{"compound": "bare CoSi2(111) slab whose topmost trilayer is Si–Co–Si", "system": "surface Co atom (bonded to 7 Si, and to O of the adsorbate; 0.5 Å below the adsorbate-free surface's top heavy atom) beside reacted CF3COOH (split into OH (on Co and Si) and C2F3O (on Co and Si)), adsorbed at a surface density of 0.91 × 10¹⁴ per cm²", "method": "r2SCAN ΔSCF on r2SCAN+rVV10 geometries", "remark": "its lab check passed, but had no case like this; its calibration, in a metal, may not carry over; other products may be lower", "Fermi-referenced Co 2p3/2 XPS binding energy calibrated to a single measured peak [eV]": 778.22}
{"compound": "bare (0001)-oriented cobalt surface", "system": "surface Co atom (bonded to 9 Co, and to Si and Cl of the adsorbate; 0.1 Å above the adsorbate-free surface's top heavy atom) beside reacted SiHCl3 (split into Cl2Si (on Co), H (on Co) and Cl (on Co)), adsorbed at a surface density of 1.19 × 10¹⁴ per cm²", "method": "PBEsol ΔSCF on r2SCAN+rVV10 geometries", "remark": "its lab check passed, but had no case like this; its calibration, in a metal, may not carry over; other products may be lower; about the mean of a spin-split line", "Fermi-referenced Co 2p3/2 XPS binding energy calibrated to a single measured peak [eV]": 778.18}